Computed values

Calculations on the Hᵢ–In_Sn pair in rutile stannic oxide (charge 0, C1 symmetry, local vibrational mode: the 3rd highest of 3, a bend or wag of H across its bond to O) with HSE06 at r2SCAN's lattice (remark: may lie within the host's longitudinal optical band) yield a harm. freq. of 794 cm^-1.

With CCSD(T)//ωB97X-D3(BJ), we obtain for the gas-phase dissociative ionization e⁻ + HfF4 → HfF3⁺ + F + 2 e⁻ (remark: not checked against measurements) an E_th (thermochemical, 0 K) of 14.98 eV.

With RPBE, we obtain for L12-ordered CuAu₃ a cell parameter a of 4.087 Å. When CuAu3 (Pm-3m) is measured, a = 3.985 Å (cP4).

Calculations on Ir_Hf in monoclinic hafnium dioxide with r2SCAN with HSE06 band edges yield a zero-phonon energy for electron capture at a centre of charge 0 of 3.09 eV, a reorganization energy for electron capture by the q = 0 defect of 0.87 eV, a mean phonon energy ħω for electron capture at q = 0 of 65 meV, a lower bound to the Huang-Rhys S factor for electron capture at a centre in charge state 0 of 13.4, a classical ΔE_b for nonradiative electron capture at charge 0 of 1.42 eV and a 300 K emission peak width (FWHM) for capture of a CBM electron by the 0 charge state of 0.61 eV.